Q: What does DFT (r2SCAN) give for a (112̄1)-oriented ZrNiAl-type LaPtSn surface?
A: The r2SCAN molecular adsorption energy of H₂O is -0.89 eV.

Task: estimate the DFT (r2SCAN) result for a (010)-oriented BiIn₂Te₃ surface (space group Immm).
Answer: r2SCAN molecular adsorption energy of H₂O -0.37 eV

Q: What does DFT (r2SCAN) give for a (112̄0)-oriented Ti₄SnSb surface (space group P6̄m2)?
A: The r2SCAN molecular adsorption energy of H₂O is -0.78 eV.

Task: estimate the DFT (r2SCAN) result for a (010)-oriented TaWB surface (space group Cm).
Answer: r2SCAN molecular adsorption energy of H₂O -0.84 eV

Task: estimate the DFT (r2SCAN) result for the (001) surface of Ni4Pb3Sn (space group Pmmn).
Answer: r2SCAN molecular adsorption energy of H₂O -0.24 eV

Task: estimate the DFT (r2SCAN) result for the (010) surface of TiGeSi (space group Cmcm).
Answer: r2SCAN molecular adsorption energy of H₂O -0.28 eV

Task: estimate the DFT (r2SCAN) result for the (001) surface of ScZr4N5 (space group I4/m).
Answer: r2SCAN molecular adsorption energy of H₂O -0.63 eV

Task: estimate the DFT (r2SCAN) result for the (10-12) surface of Ta5N6 (space group P63/mcm).
Answer: r2SCAN molecular adsorption energy of H₂O -1.27 eV

Task: estimate the DFT (r2SCAN) result for the (0001) surface of Zr6N (space group P-3m1).
Answer: r2SCAN molecular adsorption energy of H₂O -0.86 eV

Task: estimate the DFT (r2SCAN) result for the (100) surface of MgHf3N4 (space group Cmmm).
Answer: r2SCAN molecular adsorption energy of H₂O -0.69 eV

Task: estimate the DFT (r2SCAN) result for a (101̄1)-oriented Hf₄N₃ surface (space group R3m).
Answer: r2SCAN molecular adsorption energy of H₂O -1.17 eV

Task: estimate the DFT (r2SCAN) result for a (101)-oriented marcasite-type RuN₂ surface.
Answer: r2SCAN molecular adsorption energy of H₂O -0.71 eV

Task: estimate the DFT (r2SCAN) result for a (111)-oriented RhInSb surface (space group F4̄3m).
Answer: r2SCAN molecular adsorption energy of H₂O -0.27 eV

Task: estimate the DFT (r2SCAN) result for a (001)-oriented Ti₂W surface (space group C2/m).
Answer: r2SCAN molecular adsorption energy of H₂O -1.00 eV

Task: estimate the DFT (r2SCAN) result for the (100) surface of Nb6InBi (space group Pm-3).
Answer: r2SCAN molecular adsorption energy of H₂O -0.93 eV

Task: estimate the DFT (r2SCAN) result for the (201) surface of CuSn2Sb3 (space group R3m).
Answer: r2SCAN molecular adsorption energy of H₂O -0.25 eV